| formula | symmetry | functional | bulk modulus [GPa] |
|---|---|---|---|
| Zn5HgS6 | P3m1, trigonal | MACE-MPA-0+D3(BJ) (machine-learned potential) | 74 |
| MgPbSeTe | R3m, rhombohedral | MACE-MPA-0 (machine-learned potential) | 42 |
| HfTaNbC3 | I4mm | SevenNet-l3i5 (machine-learned potential) | 279 |
| SnSc2CaO6 | R-3, rhombohedral | SevenNet-l3i5 (machine-learned potential) | 121 |
| TaYC2 | R-3m, rhombohedral | PBEsol | 225 |
| MgInAlO4 | Imma | SevenNet-0+D3(BJ) (machine-learned potential) | 154 |
| SnGe | R-3m | MACE-MPA-0 (machine-learned potential) | 48 |
| HgSrBaSb2 | P3m1, trigonal | PET-OMAD-S (machine-learned potential) | 34 |
| TiLi8O6 | P6_3cm, hexagonal | PET-OMat-S (machine-learned potential) | 72 |
| Ti2HfPb3O9 | Cm, monoclinic | LDA | 127 |
| GeCuPF | P4/mmm, tetragonal | PET-MAD-S 1.6 (machine-learned potential) | 89 |
| WMoP3Bi | Cm, monoclinic | PET-MAD-S 1.6 (machine-learned potential) | 147 |